Computed values

Formula  Space group  Case  Theory  Percentage of magnetic-ion-derived states at the poorer edge of the DMFT gap Eg, reported as 0 if Eg is zero or set by a wide band [%]  Mean persistent Co moment (DMFT) [Bohr magnetons]
Ca3Co13C2  P6/mmm  double counting: fixed, bands: r2scan, kelvin: 600  r2SCAN+DMFT at 600 K with a fixed double counting  0.00  0.53